Calculated properties

HSE gives Mo6RuAlC4 (space group P-6m2) (cell parameters taken from Ti6RuAlC4) a calculated Eg of 0.00 eV. optB88-vdW gives Al8NP7 (space group P-4m2) an average electron effective mass of 0.29 m0. GGA-PBEsol predicts that TiFe2Cr (space group P4/mmm) has a lowest zone-center optical phonon frequency (negative if imaginary) of 181.1 cm-1. r²SCAN predicts that RbMgSbCl6 (space group P312) (remark: without LO-TO splitting) has a maximum zone-center phonon frequency (no LO-TO splitting) of 292 cm-1.